First-principles data

Task: estimate the PBEsol on HSE06 geometries result for Mn on Ga's site next to a vacancy of N in wurtzite GaN in P63mc (charge +2, spin 3/2, about Cs symmetry, nucleus: Ga with 4 N at 1.93 to 1.98 Å, 3.08 Å from the atom with the most spin, mean of 2 alike) (remark: may be spin-contaminated).
Answer: ⁶⁹Ga quadrupole coupling constant 11.1 MHz and net unpaired spin inside the atomic Voronoi polyhedron 0.011 electrons